Calculated properties

Q: What does PBEsol give for Al4P3Sb (space group Amm2, no. 38) (uniaxially strained by +2% along [100], zero transverse strain)?
A: The energy relative to the unstrained cell is 3.693 meV/atom and the uniaxial stress, positive in tension is 2.617 GPa.

Task: estimate the rVV10 result for 3R-NbS2 ((0001) in-plane biaxial strain of +0.5%).
Answer: density of states within about 0.2 eV of the Fermi level 1.017 states/eV per atom, mean Fermi velocity 2.025 10⁵ m/s, energy relative to the unstrained cell 0.763 meV/atom and mean in-plane stress, positive in tension 1.102 GPa

Task: estimate the PBEsol result for Hf2V2CN3 (space group P4/mmm, no. 123) (remark: doubtful).
Answer: largest spin moment on one atom 0.536 μB

Task: estimate the HSE06+D3(BJ) result for AlTe (space group R-3m).
Answer: calculated band gap 1.61 eV

Q: What does PBEsol+D3(BJ) give for MgZn3Se4 (space group Pm)?
A: The energy of formation is -0.67 eV per atom.

Task: estimate the vdW-DF3-opt2 result for TiMoSi3C5 (space group P3m1, no. 156) (+2% (0001) biaxial strain, out-of-plane dimension fixed).
Answer: density of states within about 0.2 eV of the Fermi level 0.340 states/eV per atom, energy relative to the unstrained cell 13.31 meV/atom and mean in-plane stress, positive in tension 9.100 GPa

Q: What does PBEsol give for CuGaCl4 (space group I-4, no. 82) ((001) in-plane biaxial strain of -2%)?
A: The energy relative to the unstrained cell is 0.458 meV/atom and the mean in-plane stress, positive in tension is -0.153 GPa.

Task: estimate the rVV10 result for SnBr2 (space group C2/m) (-0.75% uniaxial strain along [100]).
Answer: volume 32.0 Å³ per atom

Task: estimate the PET-OMAD-S (machine-learned potential) result for RhRuAl2 (space group Fm-3m, no. 225) (remark: without LO-TO splitting).
Answer: top optical phonon 337 cm⁻¹

Q: What does TM give for Ge3S2Se2Te2 (space group P3m1, no. 156) (fixed Sn3S2Se2Te2 cell)?
A: The density of states within about 0.2 eV of the Fermi level is 0.439 states/eV per atom.

Q: What does r2SCAN give for MgCuZn2 (space group Cmmm, no. 65)?
A: The density of states within about 0.2 eV of the Fermi level is 0.295 states/eV per atom, the mean Fermi velocity is 11.38 10⁵ m/s, the Drude plasma energy (mean over directions) is 9.064 eV and the resistivity times mean free path, ρλ (mean over directions) is 7.750 10⁻¹⁶ Ω m².

Task: estimate the PET-MAD-S 1.6+D3(BJ) (machine-learned potential) result for Ga7As6Bi (space group I-4m2, no. 119).
Answer: lowest optical phonon at the zone centre (negative if imaginary) 40.18 cm⁻¹, mean lattice thermal conductivity at 300 K 13.68 W/(m K), lattice thermal conductivity across the c axis at 300 K 17.13 W/(m K) and mean lattice thermal conductivity at 300 K with a single isotope of each element 13.88 W/(m K)

Q: What does HSE06 give for In4LaCd (space group P4/mmm, no. 123) (remark: without LO-TO splitting)?
A: The top optical phonon is 126 cm⁻¹.

Q: What does r2SCAN give for BeCu2GeSe3S (space group Cm, no. 8)?
A: The energy of formation is -0.47 eV per atom.

Task: estimate the AM05 result for NaBiHf2O6 (space group Imm2, no. 44).
Answer: hole mass (harmonic mean over directions) 1.624 m_e

Q: What does r2SCAN+D3(BJ)-ATM give for AgNCO (space group P21/m, no. 11) (uniaxial strain ∥ [100]: -3%)?
A: The energy relative to the unstrained cell is 1.128 meV/atom and the uniaxial stress, positive in tension is -0.887 GPa.

Q: What does HISS give for LuScTe2BrCl (space group Pmm2, no. 25) ((001) in-plane biaxial strain of -1.5%)?
A: The calculated smallest direct gap is 1.819 eV.

Task: estimate the PET-OMAD-S+D3(BJ) (machine-learned potential) result for InSbS3 (space group Pmn21, no. 31).
Answer: bulk modulus 30 GPa

Q: What does SG4 give for ScCu4ZnAl2 (space group P4/mmm, no. 123)?
A: The volume is 13.7 Å³ per atom.

Task: estimate the r2SCAN result for Zr2MoAg (space group P4/mmm, no. 123) (remark: without LO-TO splitting).
Answer: top optical phonon 216 cm⁻¹

Q: What does HSE06 give for ZrRuNiZn (space group F-43m)?
A: The volume is 14.6 Å³ per atom.

Task: estimate the HSE06 result for Cd5Se2Te3 (space group R3m).
Answer: calculated smallest direct gap 1.065 eV

Task: estimate the r2SCAN result for Sr3PBr3 (space group Pm-3m, no. 221).
Answer: lowest optical phonon at the zone centre (negative if imaginary) 32.52 cm⁻¹

Q: What does PBEsol give for Ti4MoCo5 (space group P4/mmm)?
A: The density is 7.691 g/cm³, the mean distance to the nearest neighbour is 2.511 Å, the lattice constant a is 2.831 Å, the lattice constant c is 15.68 Å and the mean distance from the Mo site to its 14 nearest neighbours is 2.781 Å.

Task: estimate the rev-vdW-DF2 result for TiCu2Ge (space group P4/mmm, no. 123).
Answer: density of states within about 0.2 eV of the Fermi level 0.604 states/eV per atom and mean Fermi velocity 3.462 10⁵ m/s

Task: estimate the r2SCAN result for Li4CuNBrCl (space group Imm2, no. 44).
Answer: static permittivity 9.0

Task: estimate the PBEsol result for CdIn2S2Se2 (space group C2, no. 5).
Answer: calculated band gap 1.08 eV
When CdIn2S2Se2 (phase not stated) is measured, the band gap is 1.95 eV (298 K).

Task: estimate the TPSS result for Ti3CN2 (space group Cm, no. 8) (remark: doubtful: it includes the strain energy of another functional's geometry).
Answer: energy of formation -1.06 eV per atom

Q: What does PBEsol+DMFT give for TaNbSi3C5 (space group P3m1, no. 156) (under 3 GPa)?
A: The largest lasting moment of a d shell in the paramagnet is 0.093 μB, the largest instantaneous moment of a d shell is 1.626 μB and the mass enhancement of the quasiparticles is 1.025.

Q: What does PBEsol give for Ni3Ag (space group Pm-3m, no. 221) (remark: without LO-TO splitting)?
A: The top optical phonon is 269 cm⁻¹.

Q: What does optB88-vdW give for CdSe (space group R3m, no. 160) (fixed CdS cell)?
A: The calculated band gap is 0.78 eV.
Experimentally, unstrained CdSe (P63mc) has a band gap of 1.7 eV (300 K).

Task: estimate the PBEsol result for Ca3N2 (space group P-3m1) (-2.4% biaxial strain in the (10-10) plane).
Answer: volume 16.7 Å³ per atom